Simulation summary

transition-state theory on optB88-vdW//r²SCAN+rVV10 run on bare C54-TiSi2(001), reaction C2H5O* + H2O → EtOH + OH* at a full inhibitor layer of ethanol (bound by EtOH → C2H5O* + H*; 5.1 per nm²), 1.57 nm² cell, gas at 10 Pa (remark: r2SCAN+rVV10 missed its lab check on layers' densities and losses; a barrierless path may exist; other bonds change too; the loss may only thin the layer; the reference surface relaxed to a lower form; the saddle may be that of another motion; the slab has a lower form; the surface rearranged as it relaxed) finished: base-10 logarithm of the per-site net rate in s⁻¹ at 150 °C, assuming no competing reactions = -2.6, base-10 logarithm of the per-site net rate in s⁻¹ at 250 °C, assuming no competing reactions = -1.2, base-10 logarithm of the per-site net rate in s⁻¹ at 350 °C, assuming no competing reactions = -0.3, base-10 logarithm of the per-site net rate in s⁻¹ at 450 °C, assuming no competing reactions = 0.4
optB88-vdW//r²SCAN+rVV10 run on clean tungsten (110) surface, reaction Si2Cl6 → Si2Cl5* + Cl* at a full inhibitor layer of aniline (bound by aniline → C6H6N* + ½ H2; 2.7 per nm²), simulation cell cross-section 1.48 nm² (remark: not checked against measurements; the inhibitors move aside, over an unknown barrier) finished: reaction energy before product desorption, relative to the separated reactants = -0.82 eV
rev-vdW-DF2//r²SCAN+rVV10 run on amorphous SiO2 with 4.1 OH per nm², reaction [C2H3O2]* + RuCpEt(CO)2 → [C2H3O2]Ru(C5H5)Et(CO)* + CO (RuCpEt(CO)2 = dicarbonyl(cyclopentadienyl)(ethyl)ruthenium) at a full inhibitor layer of acetic acid (bound by AcOH + OH* → C2H3O2* + H2O; 3.4 per nm²), less one molecule per cell,, 1.45 nm² cell (remark: not checked against measurements; an unconfirmed saddle; one patch of a glass that a learned potential made; the slab has a lower form) finished: transition-state energy relative to the separated reactants = 1.80 eV, transition-state energy relative to the adsorbed state = 2.41 eV
r²SCAN+rVV10 run on (2×1) oxygen-covered Mo(110) surface (½ ML in threefold sites), reaction HfCl4 → HfCl3* + Cl* at a full inhibitor layer of aniline (bound by aniline → C6H6N* + ½ H2; 3.9 per nm²), less one molecule per cell,, simulation cell cross-section 1.82 nm² (remark: not checked against measurements; the top may be a constrained point on the way into the layer) finished: transition-state energy relative to the separated reactants = -0.18 eV